Formula  Space group  Case  Theory  Result
ordered Sc0.5Ga0.5N  P3m1  -  PET-OMat-S (machine-learned potential)  energy of formation -1.05 eV/atom
Hf2Ta3C5  R-3m  O substituting for C (site 2 of 3), 20% O  LDA  density of states within about 0.4 eV of the Fermi level 0.363 states/eV per atom
Ga2CS  R3m  (11-20) facet, d_slab = 5.3 Å  PBEsol  electron affinity 4.57 eV
Na2HF  P4/mmm  -  PW91  bulk modulus 34 GPa